compound, symmetry, case, method, result
Fe7Ni, C2/m, +1% biaxial strain in the (001) plane, PBE, DOS near EF (about ±0.2 eV) 0.937 states/eV per atom; near-EF spin polarization 6.78 %; largest on-site spin moment 2.309 Bohr magnetons
Na₃V₆N₁₁, "P4bm, #100", +2.4% biaxial strain in the (100) plane, r2SCAN0, calculated smallest direct gap 2.839 eV